First-principles data

| Compound | Space group | System | Functional | Remark | Result |
|---|---|---|---|---|---|
| bare a-Al₂O₃ | - | C atom (bonded to H, 2 C and Ru; one of 10 alike) of intact adsorbed RuCp2, coverage 0.90 per nm² | r²SCAN+rVV10 | one small patch, and a learned potential made the glass; a bond of the surface opens | carbon–hydrogen bond length 1.08 Å; shortest C–C bond 1.42 Å; length of the longest carbon–carbon bond 1.43 Å; carbon–ruthenium bond length 2.21 Å; vertical position with respect to the top non-H surface atom prior to adsorption 1.7 Å |
| Zn at the Σ11 STGB (boundary plane (113), tilt axis [11̄0]) in fcc Al | - | substituting for Al, 7.56 solute atoms per nm² | r²SCAN + Landauer transport | this method missed its lab check on pure metals' clean boundaries; may not be converged | ΔγGB (specific resistance change from the clean GB) 0.062 fΩ m²; AR 0.409 fΩ m²; mean electron reflection probability 37.0 %; ballistic Landauer conductance per unit area 0.9051 ×10¹⁵ S/m² |
| HfZrO₄ | Pc | O-site vacancy adjacent to an interstitial H atom, on the O site with 1 Hf + 2 Zr neighbours at a mean 2.11 Å, net spin 1 μB at charge -2 and 0 μB at charge -3 | HSE06 | the host also self-traps holes; such energies were too low in their lab check | vertical emission energy for radiative capture of a hole by the defect in charge state -3 4.37 eV |
| β-Si₃N₄(0001) with NH₂ at 6.0 × 10¹⁴ cm⁻² and NH at 6.0 × 10¹⁴ cm⁻² | - | reaction N-SiH2(NHtBu)* + N → N-SiH(NHtBu)* + NH (hydrogen abstraction by a radical; following N-H* + SiH2(NHtBu)2 → N-SiH2(NHtBu)* + tBuNH2; the grafted Si is bonded to one NH of the surface), 1.50 nm² cell | r²SCAN+rVV10 | - | slab HOMO energy vs. vacuum after reaction (any gas-phase product removed) -4.03 eV; lowest unoccupied orbital energy of the slab on the vacuum scale after the step, once any gaseous product has left -1.82 eV; change in slab dipole per cell along the outward normal from before to after the step, once any volatile product has left -0.03 e Å |
| adsorbate-free Mo(110) | - | band of the C-H stretch of CH bonded to two C and two Mo (the lower in wavenumber of 2 such; one mode per cell) at the reacting site after the step C5H5* → C5H4* + H* (earlier: Cp is adsorbed alone), 1.1 nm² cell | rev-vdW-DF2 | the product may have lower forms | average bond length for the stretching mode 1.124 Å |
| amorphous oxide of Ga and Zn in the atomic ratio 1:2 | - | Zn atom (bonded to 4 O at 1.91 to 2.03 Å), defect-free, quenched sample 6 | r²SCAN with semicore states | such values missed their lab check; a learned potential made the glass; the sign means little, as η is near 1 | zinc-67 quadrupolar coupling C_Q -17.0 MHz |
| C on O's site with added H near the interface of amorphous Al2O3 on amorphous In3GaZn2O8 | - | 2.3 Å into the amorphous In3GaZn2O8 from interface 1 | HSE06 | one site in one model; includes a wider rearrangement of the stack; an unsure charge correction; the passivant doesn't stay bonded at the defect; its depth differs with its charge; not checked against measurements | ΔE_pass relative to H₂ molecules, EF at mid-gap of a-In₃GaZn₂O₈ (negative = exothermic) -1.72 eV |
| rutile TiO2 with 1 Nd for Ti and 1 Ta for Ti in 8 formula units | - | lowest arrangement found, stress-free, space group P1, the ideal rutile cell's axes a ≤ b | r²SCAN+rVV10 | this method missed its lab check; functionals give different forms of the rutile cell; the cell is polar, so this may be a frozen ferroelectric's response; undoped rutile TiO2 comes out much too soft | soft-mode frequency ωs in the a direction 193 cm^-1; soft-mode share of the a-axis lattice permittivity 0.35 |